{"compound": "ZnS", "space_group": "P3m1", "measured": "ZnS (phase not stated): electron mass = 0.28 m_e (300 K)", "method": "DFT (r2SCAN)", "electron band mass [mₑ]": 0.20}
{"compound": "BaSnGe₃O₉", "space_group": "P-6c2", "system": "(10-10)-plane biaxial strain: +1.2%", "method": "DFT-PBEsol", "electron band mass [mₑ]": 0.37}
{"compound": "Sr₂HfZrO₆", "space_group": "I4/m", "system": "(001)-plane biaxial strain: +0.8%", "method": "DFT (LDA)", "electron band mass [mₑ]": 0.63}
{"compound": "PbSi₅C₆", "space_group": "P3m1", "method": "GFN1-xTB (tight binding)", "electron band mass [mₑ]": 0.75}
{"compound": "rock-salt RbBr", "space_group": "Fm-3m", "system": "-3% axial strain in the [001] direction", "method": "r2SCAN+D3(BJ)", "electron band mass [mₑ]": 0.38}
{"compound": "RbZn₂BO₃H₂", "space_group": "R32", "method": "AM05", "electron band mass [mₑ]": 0.64}
{"compound": "SiO2", "space_group": "Cc", "system": "+1.2% shear strain between [100] and [010]", "measured": "SiO2 (amorphous): electron mass = 0.5 m_e (film, tunnelling effective mass, thermally grown thin oxide, Fowler-Nordheim tunnelling)", "method": "DFT-PBEsol", "electron band mass [mₑ]": 0.56}
{"compound": "Nb2SnO6", "space_group": "P-3m1", "method": "DFT-PBEsol", "remark": "doubtful", "electron band mass [mₑ]": 1.56}
{"compound": "ordered Zr₀.₂₅Ti₀.₇₅O₂", "space_group": "Cm", "system": "(010)-plane biaxial strain: +3%", "method": "DFT-PBEsol", "electron band mass [mₑ]": 0.81}
{"compound": "BiSbSeTe2", "system": "sheet", "method": "PBE+D3(BJ)", "electron band mass [mₑ]": 0.10}
{"compound": "ordered Na₀.₂₅Li₀.₇₅H", "space_group": "Pmmm", "system": "(100)-plane biaxial strain: +1.5%", "method": "DFT-PBE", "electron band mass [mₑ]": 0.38}
{"compound": "ordered Ga₀.₂Al₀.₈P", "space_group": "Imm2", "system": "+1% axial strain in the [010] direction", "method": "LAK", "electron band mass [mₑ]": 0.37}
{"compound": "InGa₃AlP₅", "space_group": "R3m", "system": "(0001)-plane biaxial strain: +2.25%, cell clamped out of plane", "method": "DFT-PBEsol", "electron band mass [mₑ]": 0.14}
{"compound": "H2ZrMoO6", "space_group": "R-3", "method": "DFT-PBE", "electron band mass [mₑ]": 0.65}
{"compound": "SnCdGe2N4", "space_group": "Cm", "method": "DFT-PBEsol", "remark": "doubtful: the gap is so narrow that the bands may be inverted", "electron band mass [mₑ]": 0.44}
{"compound": "BaSrZr₂O₆", "space_group": "Amm2", "system": "(100)-plane biaxial strain: +3%, cell clamped out of plane", "method": "DFT-PBEsol", "electron band mass [mₑ]": 0.62}
{"compound": "alpha-Si3N4", "space_group": "P31c", "system": "+1% biaxial strain in the (11-20) plane, other dimensions held", "measured": "Si3N4 (amorphous): electron mass = 0.5 m_e (film, approximate value)", "method": "DFT (r2SCAN)", "remark": "doubtful: the result may have an error that comes from the set-up or the analysis", "electron band mass [mₑ]": 0.56}
{"compound": "cubic perovskite CsGeI₃", "method": "TASK", "electron band mass [mₑ]": 0.10}
{"compound": "InGaSSe", "space_group": "Pm", "system": "-0.75% axial strain in the [100] direction", "method": "DFT (LDA)", "electron band mass [mₑ]": 0.10}
{"compound": "Al₄N₃P", "space_group": "P-6m2", "method": "r2SCAN+rVV10", "electron band mass [mₑ]": 0.13}
{"compound": "Al₂Se₃", "space_group": "R3", "system": "(0001)-plane biaxial strain: +1.5%", "method": "DFT-PBEsol", "electron band mass [mₑ]": 0.17}
{"compound": "Li₆TaNbO₁₆", "space_group": "C2", "method": "DFT-PBE", "electron band mass [mₑ]": 0.94}
{"compound": "TlPbI₃", "space_group": "Cmcm", "system": "under +4.5% shear between [001] and [100]", "method": "DFT (r2SCAN)", "electron band mass [mₑ]": 0.37}
{"compound": "CdInS₂Cl", "space_group": "P2/m", "method": "DFT (r2SCAN)", "electron band mass [mₑ]": 0.22}
{"compound": "LiCH3S3", "space_group": "Pna21", "method": "r2SCAN+D3(BJ)", "remark": "doubtful", "electron band mass [mₑ]": 6.13}
{"compound": "ordered Mg₀.₆₂₅Zn₀.₃₇₅S", "space_group": "R3m", "system": "under 10 GPa", "method": "DFT-PBE", "electron band mass [mₑ]": 0.41}
{"compound": "MgHgIn₄S₈", "space_group": "F-43m", "system": "(110)-plane biaxial strain: +1.5%", "method": "GLLB-SC", "electron band mass [mₑ]": 0.13}
{"compound": "La2YAlO6", "space_group": "Amm2", "method": "revPBE", "electron band mass [mₑ]": 0.67}
{"compound": "Ga₂Al₃NP₄", "space_group": "Cm", "method": "DFT-PBEsol", "remark": "doubtful", "electron band mass [mₑ]": 0.48}
{"compound": "hexagonal WS₂", "method": "rVV10", "electron band mass [mₑ]": 0.56}
{"compound": "CdSnO₃", "space_group": "C2/m", "system": "(001)-plane biaxial strain: -3%", "method": "DFT-PBE", "electron band mass [mₑ]": 0.16}
{"compound": "ordered Ga₀.₆Al₀.₄N", "space_group": "Imm2", "method": "PBE+D3+SOC", "electron band mass [mₑ]": 0.23}